Calculated properties

Compound & Symmetry & Case & Functional & Remark & Vertical emission energy if radiative (electron capture at charge 0) [eV] & Vertical photoionization energy (electron release from charge -1) [eV] \\
\hline
monoclinic HfO₂ & No. 14 & Ir interstitial, N↑ − N↓ equivalent to 1 μB at q = 0 and 0 μB at q = -1, higher-lying local minimum at q = -1 & r²SCAN & one charge is never the lowest (negative U); such energies were too low in their lab check & 0.18 & 2.71 \\